Compound, System, Theory, Remark, Result
"Ge(100)-(2×1) with every dimer capped by one OH and one H, the OH groups aligned on one side of the row", "C atom (in C9H24HfN3; bonded to 3 H and C; one of 3 alike) of the adsorbed product of the step O-H* + Hf(NEtMe)4 → O-Hf(NEtMe)3* + HNEtMe, coverage 0.78 per nm²", r²SCAN ΔSCF on r²SCAN+rVV10 geometries, not checked against measurements; the product may have lower forms, core-level C 1s binding-energy shift (relative to C bonded to 3 H and C in gaseous Hf(NEtMe)4) -0.46 eV; initial-state part of the C 1s shift (relative to C bonded to 3 H and C in gaseous Hf(NEtMe)4) 0.40 eV; final-state (screening) part of the C 1s shift (relative to C bonded to 3 H and C in gaseous Hf(NEtMe)4) -0.86 eV
F_O in amorphous In-Ga-Zn-O (In:Ga:Zn = 2:1:3), "at an O site originally bonded to In at 2.05 Å, Zn at 2.16 Å, In at 2.28 Å, In at 2.29 Å", HSE06 (relaxed in HSE06), a learned potential made the glass; not checked against measurements; one site in one model, "reaction energy of filling the O vacancy (negative if favourable) (from ½F2, charge 0 when empty and +1 when filled, Fermi level at the conduction band minimum) -4.29 eV; reaction energy of filling the O vacancy (negative if favourable) (from ½F2, charge +2 when empty and +1 when filled, Fermi level at the conduction band minimum) -3.73 eV"
reduced-density amorphous InGaZnO4 (ρ = 5.53 g cm⁻³), "24 Zn atoms, defect-free, quenched sample 3", r²SCAN with semicore states, such values missed their lab check; a learned potential made the glass, mean size of the quadrupole coupling C_Q of ⁶⁷Zn (over all) 27.6 MHz; mean size of the quadrupole coupling C_Q of ⁶⁷Zn (over the 3 bonded to 3 O) 54.3 MHz; mean size of the quadrupole coupling C_Q of ⁶⁷Zn (over the 17 bonded to 4 O) 24.3 MHz; mean size of the quadrupole coupling C_Q of ⁶⁷Zn (over the 4 bonded to 5 O) 21.5 MHz
the aqueous cleavage of the Ge-Si bond of Ge(SiH3)3-SiH3 (a cluster model of SiGe) by HF2⁻, "3 further explicit waters, etchant at 1 mol/L, direct path with no adduct", LC-ωPBE-D3(BJ)/SMD//B3LYP-D4, this method missed its lab check; ωB97M-V's barriers for Ge and SiGe are far above those from measured etch rates, "Gibbs energy barrier at 25 °C (largest rise from the reactants or any minimum reached first) 194.5 kJ/mol; log10 of the Eyring rate per bond in s⁻¹ (25 °C, 1 mol/L of etchant) -21.3"
gaseous RhF4, name: rhodium tetrafluoride, ωB97M-V//ωB97X-D3(BJ), a ground state's spin is unsure, change in the cation's energy on relaxing from the neutral's geometry -0.75 eV
HfO2 with an amorphous structure, "reaction Hf-O + CH3OH → Hf-OCH3 + H-O of one molecule with one Hf-O bond, at one 2.4 Å bond picked for a low transition state, with the attacked Hf bonded to 6 O, and the leaving O to 4 Hf at angles of 88°, 122° and 132° to the bond", PBE0-D3(BJ) on r²SCAN+rVV10 geometries, not checked against measurements; a learned potential made the glass; other bonds change too; the search is unsure in glasses with a metal, energy of the molecule beside the bond before it reacts (relative to the free gas and the empty glass) -0.16 eV
(101) surface of α-cristobalite SiO2 with a single-silanol density of 4.9 nm⁻², "etch step (*NH)(*O)2SiF + HF(g) + NH3(g) → (*NH)(*O)SiF2 + *OH + NH3(g) (HF breaking the Si-O back bond, with NH3 as the proton's relay; NH in place of one of the site's O neighbours), 1.63 nm² cell", HSE06-D3(BJ)//r²SCAN+rVV10 with a ωB97M-V cluster correction, not checked against measurements; a better way to the gas may need less, desorption energy of the gaseous product 0.54 eV
β-Si3N4(0001) with 6.0 Si-H and 6.0 NH per nm², "recoil ejection of NH from the surface, kick along the outward normal to the group NH as a whole, which has 2 N-Si bonds to the surface and whose N lies 1.22 Å below the highest atom, 1.50 nm² cell at 0 K, one trajectory after a recoil of 11.21 eV", r²SCAN molecular dynamics, -, force pulling the NH back (at 80.44 fs) -0.43 eV/Å; force pulling the NH back (at 106.24 fs) -0.01 eV/Å
isolated system of one neutral helium atom and one neutral iodine atom, "lowest electronic state found, classical scattering by the repulsive part of the potential, by centre-of-mass energy", scalar-relativistic LDA, not checked against measurements, momentum-transfer cross section (at 100 eV) 1.89 Å²; momentum-transfer cross section (at 300 eV) 0.950 Å²; momentum-transfer cross section (at 1000 eV) 0.377 Å²; momentum-transfer cross section (at 3000 eV) 0.140 Å²
layer of N adatoms on the (111) surface of Pt, 1.29 nm² cell, harmonic free energies on r²SCAN+rVV10//rev-vdW-DF2, "rough, and ignores reactions", "equilibrium coverage (200 °C, under 10 Pa of N2) 0.0 per nm²; equilibrium coverage (300 °C, under 10 Pa of N2) 0.0 per nm²; equilibrium coverage (400 °C, under 10 Pa of N2) 0.0 per nm²"
Nb adatom on a free-standing 1H-WS2 monolayer with a V_S2 column vacancy (top and bottom S of the same column missing), at the transition state for passing through, r²SCAN+rVV10, -, deformation energy of the sheet 5.88 eV
diamond cubic silicon, "Se-vacancy complex (SeSi–VSi), charge +1, spin 1/2, about Cs symmetry, nucleus: Se with 3 Si at 2.43 to 2.44 Å, part of the defect, 3.9 Å from the atom with the most spin", r²SCAN on HSE06 geometries, "rough, as it's sensitive to the k-mesh; the isotropic part lacks core polarization; in a test radical the isotropic part was over 25% off the all-electron value", isotropic ⁷⁷Se hyperfine coupling a 24.6 MHz; axial ⁷⁷Se hyperfine coupling b (A∥ = a + 2b) 0.62 MHz